Relaxed structures from a DFT study of interstitial O near the interface of Al2O3 on cation-terminated In0.5Ga0.5As(001)

They can include metastable forms and reference structures, such as a clean host or a free molecule. Learned potentials proposed many of the starting structures, and made any amorphous part.

A periodic cell (Al58As48Ga28H2In28O99), relaxed in r2SCAN:
263
Lattice="11.849 0 0 0 11.7451 0 0.4268 0.5867 31.418" pbc="T T T"
Ga 9.133 3.185 0.009
In 6.554 5.699 0.006
In 0.524 0.132 0.076
Ga 2.687 3.375 0.243
O 7.864 10.667 0.152
In 11.404 6.634 0.28
In 6.012 0.057 0.374
Ga 2.937 9.166 0.868
Ga 8.962 9.325 0.855
As 7.318 2.093 1.332
As 4.324 4.901 1.479
As 10.281 4.695 1.658
As 1.736 1.692 1.826
As 1.531 7.494 1.833
As 7.569 7.484 1.767
As 10.579 10.787 1.885
As 4.453 10.603 2.044
O 7.794 1.159 2.757
In 0.079 3.203 3.134
In 5.798 3.426 3.062
Ga 3.073 6.137 3.218
Ga 8.92 6.064 3.252
In 6.046 8.954 3.329
In 0.088 9.123 3.33
Ga 3.031 0.347 3.405
Ga 9.178 0.192 3.468
As 1.724 4.62 4.646
As 4.512 1.797 4.704
As 7.561 4.588 4.673
As 10.339 7.544 4.7
As 10.426 1.814 4.801
As 4.373 7.58 4.762
As 7.707 10.413 4.761
As 1.724 10.533 4.806
In 6.104 0.241 6.121
In 0.142 6.104 6.138
In 0.132 0.284 6.243
Ga 3.088 3.196 6.166
Ga 8.969 3.194 6.198
In 6.028 6.098 6.175
Ga 9.004 8.972 6.234
Ga 3.074 9.076 6.249
As 10.358 4.67 7.631
As 10.358 10.512 7.646
As 4.471 10.565 7.64
As 7.636 1.71 7.662
As 1.744 1.75 7.676
As 4.426 4.654 7.653
As 1.694 7.588 7.659
As 7.612 7.557 7.683
Ga 9.007 0.235 9.114
Ga 3.099 0.266 9.117
In 6.032 3.19 9.118
In 11.947 3.198 9.118
Ga 3.069 6.125 9.104
Ga 9.008 6.116 9.117
In 6.024 9.071 9.125
In 11.941 9.056 9.127
As 4.442 1.732 10.595
As 10.368 1.704 10.589
As 1.686 4.697 10.574
As 7.642 4.67 10.58
As 4.439 7.565 10.581
As 10.363 7.57 10.6
As 1.695 10.547 10.559
As 7.639 10.524 10.586
In 6.082 0.293 12.048
Ga 3.053 3.226 12.004
Ga 9.014 3.212 12.026
Ga 3.029 9.034 11.979
Ga 8.984 9.03 12.04
In 11.963 0.244 12.082
In 6.068 6.138 12.082
In 11.965 6.134 12.107
As 4.417 10.499 13.364
As 1.676 1.819 13.487
As 7.655 1.807 13.508
As 4.432 4.654 13.494
As 10.335 10.479 13.504
As 10.379 4.632 13.559
As 1.689 7.647 13.562
As 7.671 7.583 13.586
Ga 3.095 12.017 14.744
Ga 9.015 0.288 14.895
Ga 3.074 6.123 14.937
In 6.006 9.135 14.903
In 5.987 3.195 15.014
In 11.952 3.212 15.114
Ga 9.037 6.064 15.068
In 11.825 8.991 15.075
As 1.628 10.709 16.202
As 4.511 1.474 16.331
As 7.476 10.771 16.303
As 4.514 7.564 16.386
As 10.387 1.577 16.501
As 7.663 4.546 16.529
As 1.785 4.719 16.486
As 10.393 7.439 16.686
Ga 2.918 9.064 17.404
Ga 8.775 9.123 17.492
Ga 3.085 2.921 17.619
In 6.44 6.452 17.79
In 0.451 0.488 18.016
Ga 8.899 2.828 17.997
O 1.541 8.018 18.143
In 6.1 0.407 18.274
In 0.511 6.201 18.299
O 7.396 8.176 18.385
O 1.637 2.137 18.577
O 7.869 1.508 18.916
O 4.354 3.35 18.931
H 9.671 3.711 19.012
O 2.831 10.04 19.079
O 8.766 10.185 19.111
O 3.383 6.039 19.5
O 4.351 0.72 19.589
Al 1.372 9.004 19.578
Al 7.241 9.317 19.748
O 5.746 10.269 19.661
O 0.749 4.64 19.757
Al 4.596 4.858 19.774
O 6.088 5.849 19.783
O 11.52 9.353 19.819
O 11.691 11.777 19.948
Al 1.175 2.972 20.061
Al 10.215 10.661 20.114
Al 4.061 10.806 20.134
O 11.82 6.979 20.462
Al 4.401 2.267 20.562
Al 8.043 1.494 20.734
O 11.493 2.519 20.813
O 6.303 2.224 20.883
O 2.291 8.341 20.939
Al 3.124 6.834 20.985
O 9.607 0.511 21.1
O 2.626 2.949 21.076
Al 0.49 5.532 21.241
O 7.223 8.232 21.185
Al 6.226 6.735 21.349
Al 11.035 8.36 21.325
O 4.78 4.044 21.362
O 9.62 9.564 21.402
O 8.597 3.117 21.488
Al 11.456 0.86 21.617
O 3.221 10.639 21.79
Al 10.325 3.304 21.934
Al 6.739 3.711 21.894
O 7.376 11.944 21.903
O 2.154 5.681 21.984
O 4.578 6.949 21.973
O 4.334 1.221 22.158
O 10.99 4.928 22.223
O 6.957 5.459 22.345
O 1.278 0.943 22.374
Al 3.099 4.095 22.424
O 9.924 7.41 22.456
Al 8.524 8.573 22.482
O 0.366 9.07 22.512
Al 2.184 9.268 22.459
Al 6.016 1.109 22.59
Al 9.012 11.508 22.79
Al 2.904 12.129 22.803
O 10.894 11.459 23.014
O 11.037 2.342 23.247
O 6.551 2.716 23.342
Al 10.306 6.048 23.477
O 1.632 3.763 23.594
O 2.908 8.118 23.624
O 4.184 4.766 23.687
O 8.58 9.982 23.656
Al 1.065 2.077 23.778
Al 3.83 6.574 23.791
O 7.633 7.705 23.817
Al 11.834 10.242 23.807
O 8.866 1.176 23.94
Al 7.295 6.007 24.033
O 1.817 10.348 24.061
O 8.976 5.194 24.227
O 2.826 1.304 24.343
O 6.195 0.477 24.353
O 11.777 6.377 24.432
Al 7.359 1.792 24.585
Al 1.207 5.121 24.716
O 5.307 6.826 24.715
Al 10.335 1.695 24.895
Al 2.426 8.995 25.088
Al 8.199 8.957 25.081
O 12.116 1.458 25.221
Al 5.064 4.662 25.23
O 6.822 4.803 25.237
O 2.65 5.96 25.238
O 11.046 9.576 25.229
O 6.378 9.557 25.367
O 9.496 7.587 25.541
Al 8.56 4.162 25.699
Al 11.425 7.786 25.695
O 10.263 3.374 25.783
Al 6.111 11.238 25.827
Al 3.724 1.474 25.864
Al 5.42 8.175 25.875
O 7.858 2.54 26.043
O 4.655 3.036 25.953
O 1.266 8.33 26.207
O 3.751 8.764 26.21
O 9.775 0.52 26.278
O 1.059 4.313 26.297
O 4.601 11.81 26.517
O 8.609 9.721 26.68
Al 10.305 10.525 26.688
Al 0.772 1.055 26.823
O 4.545 5.37 26.887
Al 2.638 5.117 27.008
Al 9.389 6.681 27.048
O 2.425 1.496 27.105
Al 11.447 3.675 27.085
O 11.154 6.591 27.051
O 6.586 7.483 27.065
O 12.125 11.185 27.061
O 8.729 5.076 27.236
O 6.979 12.067 27.174
Al 8.478 1.312 27.367
Al 2.62 8.101 27.588
Al 4.874 3.672 27.726
O 11.586 2.075 27.864
O 1.931 6.461 27.974
Al 7.632 8.869 28.019
Al 5.607 6.35 28.112
O 3.121 3.816 28.198
O 10.829 9.475 28.209
Al 5.431 12.094 28.31
Al 12.12 6.226 28.449
O 4.174 7.561 28.408
O 6.038 9.719 28.387
O 4.936 2.092 28.451
O 8.744 2.703 28.524
O 6.262 4.64 28.473
O 8.868 7.5 28.455
Al 0.391 10.411 28.61
Al 3.108 1.954 28.74
Al 8.006 4.265 28.697
O 11.771 4.51 28.678
O 1.982 9.523 28.691
O 9.273 12.093 28.834
O 3.727 11.902 29.127
Al 10.648 1.378 29.237
Al 5.203 8.582 29.411
Al 9.988 8.504 29.456
O 8.431 9.542 29.513
O 6.212 7.147 29.725
O 11.436 7.207 29.68
O 11.804 11.758 29.734
Al 3.045 10.478 29.764
Al 8.11 11.204 29.802
O 6.521 11.991 29.775
O 1.752 2.135 29.906
Al 0.678 3.547 30
O 8.353 4.837 30.389
O 10.93 2.685 30.539
O 4.205 9.39 30.586
H 4.157 3.303 30.7
O 1.504 4.667 31.055
O 10.433 8.838 31.18
O 2.176 10.789 31.259

A periodic cell (Al58As48Ga28H2In28O99), relaxed in r2SCAN:
263
Lattice="11.849 0 0 0 11.7451 0 0.4268 0.5867 31.418" pbc="T T T"
In 0.686 0.16 0
Ga 9.104 3.082 0.048
In 6.489 5.585 0.009
O 7.827 10.518 0.175
Ga 2.688 3.334 0.275
In 11.405 6.59 0.278
In 6.129 0.037 0.48
O 10.647 11.694 0.813
Ga 2.961 9.126 0.866
Ga 8.819 9.121 0.885
As 4.379 4.742 1.547
As 10.246 4.675 1.648
As 7.656 1.791 1.663
As 1.574 7.426 1.807
As 7.435 7.356 1.803
As 1.76 1.651 1.866
As 4.436 10.605 2.038
As 10.255 10.611 2.133
In 11.888 3.165 3.089
In 5.939 3.258 3.079
Ga 3.09 6.055 3.227
Ga 8.895 6.037 3.258
In 5.975 8.933 3.337
In 0.191 9.085 3.319
Ga 3.059 0.346 3.438
Ga 8.858 0.373 3.392
As 1.655 4.601 4.64
As 10.298 1.834 4.739
As 7.527 4.613 4.717
As 10.3 7.598 4.655
As 7.543 10.508 4.75
As 4.486 1.811 4.757
As 4.309 7.566 4.774
As 1.712 10.559 4.826
In 11.93 6.128 6.113
In 5.988 0.255 6.234
In 11.88 0.303 6.182
Ga 3.028 3.216 6.174
Ga 8.93 3.23 6.216
In 5.978 6.12 6.192
Ga 8.961 9.058 6.171
Ga 3.022 9.071 6.269
As 1.668 1.747 7.646
As 10.328 4.693 7.638
As 7.584 7.611 7.642
As 10.309 10.537 7.637
As 7.603 1.728 7.68
As 4.38 4.663 7.662
As 1.639 7.583 7.662
As 4.393 10.542 7.703
Ga 3.016 0.277 9.126
Ga 8.968 0.255 9.126
In 5.993 3.206 9.13
In 11.914 3.211 9.118
Ga 3.026 6.132 9.111
Ga 8.969 6.155 9.097
In 6.001 9.07 9.146
In 11.893 9.07 9.116
As 4.391 1.74 10.587
As 10.336 1.722 10.593
As 1.65 4.703 10.58
As 7.608 4.7 10.569
As 4.402 7.568 10.587
As 10.323 7.587 10.598
As 7.608 10.538 10.596
As 1.636 10.552 10.571
In 6.039 0.308 12.045
Ga 3.02 3.235 12.009
Ga 8.98 3.235 12.021
Ga 2.993 9.044 11.98
Ga 8.952 9.044 12.048
In 11.92 0.26 12.096
In 6.034 6.147 12.092
In 11.928 6.147 12.105
As 4.386 10.507 13.363
As 1.647 1.828 13.493
As 7.623 1.821 13.5
As 4.404 4.657 13.499
As 10.302 10.488 13.514
As 10.35 4.643 13.56
As 7.644 7.592 13.589
As 1.659 7.652 13.562
Ga 3.07 0.282 14.746
Ga 8.985 0.304 14.897
Ga 3.049 6.13 14.94
In 5.981 9.149 14.902
In 5.963 3.201 15.02
In 11.928 3.225 15.12
Ga 9.012 6.073 15.073
In 11.802 9 15.078
As 1.609 10.712 16.202
As 4.496 1.472 16.333
As 7.457 10.777 16.306
As 4.5 7.568 16.381
As 10.368 1.586 16.503
As 7.643 4.549 16.532
As 1.771 4.72 16.493
As 10.378 7.442 16.687
Ga 2.909 9.069 17.397
Ga 8.763 9.128 17.49
Ga 3.08 2.921 17.627
In 6.423 6.458 17.793
In 0.439 0.494 18.015
Ga 8.885 2.834 18.006
O 1.535 8.018 18.137
In 6.095 0.409 18.281
In 0.504 6.203 18.309
O 7.385 8.179 18.383
O 1.631 2.135 18.58
O 7.863 1.508 18.924
O 4.357 3.342 18.933
H 9.657 3.724 19.015
O 2.831 10.043 19.073
O 8.764 10.184 19.11
O 3.393 6.031 19.494
O 4.352 0.718 19.595
Al 1.375 9.004 19.573
O 5.747 10.268 19.666
O 0.75 4.635 19.761
Al 4.604 4.849 19.776
O 6.096 5.84 19.784
Al 7.241 9.315 19.753
O 11.523 9.35 19.815
O 11.691 11.775 19.948
Al 1.178 2.967 20.067
Al 10.216 10.657 20.114
Al 4.061 10.803 20.134
O 11.82 6.971 20.457
Al 4.404 2.259 20.574
Al 8.04 1.489 20.745
O 11.495 2.514 20.82
O 6.303 2.22 20.894
O 2.299 8.332 20.925
Al 3.13 6.824 20.98
O 9.605 0.505 21.101
O 2.631 2.942 21.078
Al 0.49 5.526 21.245
O 7.228 8.226 21.186
Al 11.039 8.354 21.321
O 4.782 4.039 21.366
Al 6.234 6.726 21.351
O 9.625 9.553 21.394
O 8.599 3.11 21.497
Al 11.463 0.855 21.619
O 3.225 10.632 21.783
Al 10.327 3.299 21.944
Al 6.745 3.705 21.905
O 7.378 11.944 21.922
O 2.158 5.674 21.98
O 4.584 6.937 21.968
O 4.336 1.209 22.173
O 10.99 4.924 22.228
O 1.286 0.942 22.383
Al 3.106 4.092 22.424
O 6.96 5.455 22.356
Al 2.197 9.257 22.446
O 9.934 7.405 22.456
Al 8.533 8.568 22.482
O 0.379 9.061 22.501
Al 6.015 1.099 22.614
Al 9.023 11.507 22.796
Al 2.904 12.109 22.822
O 10.908 11.451 23.003
O 11.041 2.344 23.258
O 6.555 2.709 23.354
Al 10.304 6.044 23.485
O 1.646 3.76 23.593
O 2.924 8.113 23.611
O 4.199 4.757 23.69
O 8.595 9.979 23.652
Al 1.07 2.078 23.783
Al 3.852 6.571 23.792
O 7.65 7.706 23.821
Al 11.849 10.234 23.793
O 8.888 1.165 23.952
Al 7.285 6.013 24.048
O 1.835 10.347 24.043
O 8.976 5.194 24.241
O 6.209 0.476 24.386
O 2.836 1.283 24.364
O 11.786 6.373 24.427
Al 7.381 1.788 24.588
Al 1.22 5.123 24.709
O 5.344 6.838 24.691
Al 10.343 1.71 24.92
Al 2.444 8.991 25.074
Al 8.223 8.956 25.08
O 12.126 1.489 25.234
Al 5.078 4.618 25.226
O 6.827 4.795 25.248
O 2.664 5.967 25.224
O 11.053 9.559 25.203
O 6.407 9.569 25.383
O 9.51 7.58 25.544
Al 8.566 4.163 25.722
Al 11.44 7.781 25.685
O 10.277 3.39 25.807
Al 3.741 1.451 25.883
Al 5.453 8.176 25.86
Al 6.141 11.244 25.873
O 7.885 2.531 26.039
O 4.669 3.015 25.964
O 1.286 8.332 26.195
O 3.779 8.755 26.185
O 9.795 0.524 26.305
O 1.083 4.316 26.292
O 4.631 11.81 26.564
O 8.64 9.726 26.672
Al 10.334 10.522 26.665
Al 0.787 1.053 26.826
O 4.563 5.368 26.864
Al 2.66 5.117 26.994
O 11.174 6.592 27.044
O 12.169 11.16 26.968
O 2.442 1.485 27.126
Al 11.478 3.676 27.096
Al 9.407 6.678 27.055
O 6.611 7.493 27.065
O 7.011 12.061 27.233
O 8.724 5.085 27.26
Al 8.504 1.325 27.407
Al 2.668 8.097 27.566
Al 4.888 3.679 27.731
O 11.604 2.074 27.871
O 1.969 6.468 27.957
Al 7.673 8.882 28.019
Al 5.623 6.358 28.102
O 3.139 3.826 28.192
O 10.877 9.478 28.185
Al 12.158 6.25 28.432
O 4.215 7.567 28.398
O 6.086 9.726 28.43
Al 5.469 12.123 28.373
O 4.952 2.109 28.473
O 8.638 2.709 28.531
O 6.249 4.663 28.493
O 8.904 7.505 28.463
Al 0.475 10.387 28.515
O 2.056 9.518 28.646
Al 3.127 1.974 28.747
Al 7.983 4.272 28.724
O 11.811 4.537 28.673
O 9.335 12.132 28.908
O 3.748 11.922 29.184
Al 10.776 1.312 29.29
Al 10.032 8.52 29.447
Al 5.243 8.573 29.423
O 8.497 9.57 29.477
O 11.997 11.745 29.616
O 6.233 7.129 29.739
O 11.507 7.249 29.667
Al 3.073 10.466 29.767
Al 8.146 11.214 29.824
O 6.566 12.046 29.848
O 1.77 2.197 29.908
Al 0.67 3.594 30.022
O 10.934 2.727 30.494
O 8.319 4.76 30.451
O 4.233 9.376 30.59
H 4.146 3.278 30.71
O 1.514 4.677 31.106
O 10.405 8.778 31.208
O 2.174 10.716 31.264

A periodic cell (Al58As48Ga28H2In28O99), relaxed in r2SCAN:
263
Lattice="11.849 0 0 0 11.7451 0 0.4268 0.5867 31.418" pbc="T T T"
In 0.466 0.116 0.042
In 6.536 5.58 0.014
Ga 9.191 3.199 0.109
Ga 2.691 3.305 0.225
O 7.819 10.645 0.156
In 11.424 6.658 0.276
In 5.816 11.479 0.329
O 6.357 1.644 0.708
Ga 8.941 9.302 0.845
Ga 2.88 9.123 0.862
As 4.41 4.718 1.535
As 7.742 2.019 1.749
As 10.318 4.767 1.687
As 7.545 7.457 1.735
As 1.696 1.669 1.81
As 1.542 7.442 1.849
As 10.554 10.774 1.87
As 4.361 10.499 2.133
In 0.08 3.225 3.128
Ga 9.001 0.332 3.201
In 5.97 3.374 3.184
Ga 3.131 6.07 3.194
Ga 8.922 6.11 3.258
In 6.039 8.885 3.344
In 0.098 9.13 3.318
Ga 3.005 0.38 3.406
As 7.642 10.529 4.641
As 4.492 1.811 4.723
As 10.293 1.846 4.686
As 1.713 4.636 4.65
As 10.326 7.599 4.698
As 7.569 4.722 4.777
As 4.33 7.573 4.776
As 1.691 10.572 4.805
In 6.055 0.255 6.146
In 0.121 6.136 6.129
In 11.884 0.34 6.161
Ga 3.064 3.221 6.173
Ga 8.954 3.248 6.199
Ga 3.035 9.102 6.242
Ga 8.98 9.09 6.155
In 5.989 6.177 6.25
As 7.615 1.742 7.65
As 1.683 1.766 7.635
As 10.354 4.699 7.636
As 10.325 10.569 7.627
As 4.399 4.673 7.672
As 1.669 7.613 7.659
As 7.61 7.667 7.664
As 4.437 10.571 7.651
Ga 3.049 0.292 9.094
Ga 8.979 0.279 9.112
In 6.016 3.212 9.123
In 11.937 3.225 9.121
Ga 3.044 6.15 9.111
Ga 8.99 6.175 9.088
In 11.909 9.095 9.104
In 6.008 9.112 9.15
As 10.35 1.736 10.588
As 4.407 1.753 10.579
As 1.667 4.722 10.582
As 7.628 4.714 10.559
As 4.42 7.59 10.583
As 10.343 7.608 10.591
As 1.664 10.572 10.551
As 7.623 10.568 10.598
In 6.05 0.328 12.049
Ga 3.036 3.248 12.004
Ga 8.996 3.251 12.017
Ga 3.006 9.061 11.974
Ga 8.966 9.062 12.041
In 11.941 0.271 12.082
In 6.052 6.161 12.082
In 11.941 6.166 12.103
As 4.398 10.521 13.363
As 1.661 1.84 13.488
As 7.637 1.84 13.5
As 4.419 4.673 13.493
As 10.319 10.503 13.508
As 10.363 4.659 13.558
As 7.657 7.607 13.584
As 1.672 7.67 13.56
Ga 3.078 0.292 14.747
Ga 8.998 0.316 14.893
Ga 3.061 6.143 14.935
In 5.991 9.158 14.901
In 5.974 3.217 15.018
In 11.939 3.236 15.114
Ga 9.023 6.086 15.071
In 11.812 9.013 15.077
As 1.618 10.723 16.208
As 4.506 1.485 16.33
As 7.469 10.786 16.305
As 4.505 7.581 16.384
As 10.378 1.598 16.5
As 7.652 4.562 16.532
As 1.779 4.733 16.488
As 10.387 7.454 16.688
Ga 2.91 9.076 17.406
Ga 8.769 9.136 17.495
Ga 3.082 2.929 17.62
In 6.428 6.467 17.794
In 0.438 0.5 18.02
Ga 8.891 2.842 18.002
O 1.538 8.024 18.148
In 6.099 0.413 18.277
In 0.507 6.209 18.307
O 7.39 8.187 18.386
O 1.635 2.142 18.575
O 7.872 1.512 18.919
O 4.355 3.351 18.931
H 9.659 3.729 19.017
O 2.831 10.043 19.086
O 8.768 10.188 19.119
O 3.392 6.041 19.505
O 4.352 0.72 19.589
Al 1.376 9.006 19.587
O 5.748 10.27 19.669
O 0.755 4.642 19.76
Al 4.602 4.857 19.777
O 6.093 5.85 19.786
Al 7.243 9.32 19.757
O 11.523 9.352 19.829
O 11.69 11.778 19.952
Al 1.178 2.972 20.062
Al 10.219 10.66 20.123
Al 4.064 10.806 20.139
O 11.821 6.976 20.466
Al 4.404 2.265 20.563
Al 8.049 1.489 20.738
O 11.494 2.518 20.808
O 6.307 2.217 20.888
O 2.296 8.337 20.945
Al 3.131 6.831 20.992
O 9.611 0.507 21.11
O 2.629 2.945 21.078
Al 0.495 5.529 21.246
O 7.228 8.228 21.189
Al 11.038 8.357 21.332
O 4.786 4.039 21.363
Al 6.234 6.73 21.356
O 9.623 9.56 21.41
O 8.6 3.112 21.491
Al 11.456 0.863 21.63
O 3.228 10.631 21.796
Al 10.329 3.3 21.932
Al 6.744 3.703 21.899
O 7.379 11.934 21.902
O 2.16 5.676 21.988
O 4.586 6.943 21.981
O 4.338 1.216 22.155
O 10.995 4.922 22.227
O 1.284 0.934 22.375
Al 3.104 4.09 22.426
O 6.963 5.451 22.35
O 9.931 7.404 22.464
Al 8.528 8.565 22.489
O 0.371 9.064 22.517
Al 2.19 9.261 22.469
Al 6.021 1.103 22.587
Al 9.012 11.499 22.799
Al 2.91 12.123 22.801
O 10.895 11.452 23.029
O 11.044 2.322 23.234
O 6.554 2.707 23.348
Al 10.313 6.04 23.484
O 1.638 3.755 23.596
O 2.915 8.106 23.631
O 4.193 4.755 23.688
O 8.578 9.973 23.666
Al 1.078 2.066 23.782
Al 3.842 6.565 23.798
O 7.639 7.69 23.819
Al 11.837 10.231 23.816
O 8.861 1.174 23.943
Al 7.306 5.993 24.039
O 1.821 10.334 24.071
O 8.984 5.18 24.231
O 6.194 0.463 24.346
O 2.832 1.295 24.342
O 11.787 6.365 24.437
Al 7.353 1.783 24.597
Al 1.22 5.112 24.722
O 5.316 6.805 24.731
Al 10.346 1.676 24.883
Al 8.203 8.936 25.089
Al 2.432 8.981 25.098
O 12.125 1.447 25.219
Al 5.074 4.65 25.233
O 6.835 4.783 25.241
O 2.668 5.943 25.25
O 11.047 9.551 25.231
O 6.379 9.528 25.374
O 9.498 7.559 25.549
Al 8.571 4.142 25.703
Al 11.43 7.767 25.703
O 10.27 3.356 25.767
Al 6.105 11.212 25.808
Al 3.725 1.46 25.865
O 4.667 3.017 25.946
Al 5.425 8.148 25.903
O 7.859 2.522 26.066
O 1.272 8.31 26.212
O 3.755 8.746 26.22
O 9.784 0.492 26.258
O 1.069 4.301 26.299
O 4.596 11.782 26.506
O 8.614 9.696 26.688
Al 10.311 10.501 26.69
Al 0.769 1.044 26.829
O 4.57 5.343 26.901
Al 2.651 5.099 27.018
O 2.427 1.479 27.106
Al 11.449 3.67 27.078
O 11.161 6.569 27.055
Al 9.395 6.651 27.057
O 6.607 7.441 27.071
O 12.128 11.169 27.053
O 6.974 12.041 27.148
Al 8.488 1.26 27.341
O 8.761 5.031 27.256
Al 2.623 8.083 27.596
Al 4.897 3.644 27.723
O 11.587 2.073 27.855
O 1.938 6.443 27.98
Al 7.641 8.836 28.026
Al 5.636 6.307 28.124
O 3.139 3.796 28.196
O 10.833 9.46 28.21
Al 5.421 12.068 28.282
O 4.94 2.06 28.432
O 4.181 7.527 28.409
O 6.041 9.654 28.389
O 8.884 2.649 28.523
O 6.313 4.584 28.469
Al 12.127 6.21 28.455
O 8.878 7.472 28.464
Al 12.226 10.422 28.617
Al 3.112 1.941 28.74
Al 8.062 4.195 28.725
O 11.778 4.496 28.678
O 1.972 9.512 28.692
O 9.257 12.043 28.803
O 3.73 11.881 29.129
Al 10.55 1.455 29.202
Al 5.203 8.535 29.426
Al 9.996 8.486 29.456
O 8.434 9.512 29.524
O 6.201 7.086 29.749
O 11.445 7.197 29.682
O 11.754 11.786 29.706
O 6.509 11.928 29.731
Al 3.04 10.459 29.761
Al 8.111 11.178 29.795
O 1.757 2.122 29.906
Al 0.681 3.534 30.003
O 8.389 4.753 30.426
O 10.936 2.692 30.56
O 4.207 9.377 30.592
H 4.155 3.278 30.66
O 1.519 4.646 31.059
O 10.442 8.838 31.176
O 2.151 10.773 31.245
